Calculated properties

Within r2SCAN, the (110) facet of ScInS₃ (space group I4₁/amd) is found to have an E_surf of 0.44 J m⁻².
Within strained cells' levels (r2SCAN, without spin-orbit coupling), Bi₄GeTe₇ (space group P-3m1) is found to have a deformation potential constant for holes of 5.4 eV.
The (102) facet of kesterite-type Cu₂ZnGeTe₄ was studied in r2SCAN+rVV10, where its E_surf equals 0.55 J m⁻².
Within r2SCAN, MnSnSb (space group Fmmm) is found to have a mean atomic volume of 21.7 Å³ per atom.
Within r2SCAN+DMFT at 600 K with a fixed double counting, paramagnetic, with an assumed rate for phonons, Co₇Al₃ (space group C2/m) is found to have a ρ_DMFT(600 K) of 145 μΩ·cm.
The (061) facet of SnO (space group Cmcm) was studied in r2SCAN+rVV10 (remark: perhaps lowered by a distortion), where its E_surf equals 0.25 J m⁻².
Mg2MnNb2O8 (space group C2/c) was studied in r2SCAN+U, where its frequency of the lowest Γ-point optical mode equals 98 cm-1.
Within r2SCAN, Ti₃C₂N (space group Immm) is found to have a volumetric mass density of 5.08 g cm⁻³, an energy above the convex hull of competing phases of -5 meV per atom, a cohesive energy per atom of 7.01 eV/atom and a D(E_F) of 0.25 per eV per atom.
alpha-Mg₂V₂O₇ was studied in r2SCAN+U, where its bulk modulus equals 102 GPa.
MgSiAsP (space group I212121) was studied in r2SCAN+rVV10, where its formation enthalpy equals -0.46 eV/atom.
Within Meep, on r2SCAN, SrNi₂Sb₂ (space group I4/mmm) is found to have a wire grid polarizer contrast ratio at 193 nm of 23.4 dB and a wire grid polarizer transmission (193 nm) of 29 %.
Within r2SCAN+rVV10, Mo2SeS3 (space group P3m1) is found to have a mean atomic volume of 18.7 Å³ per atom.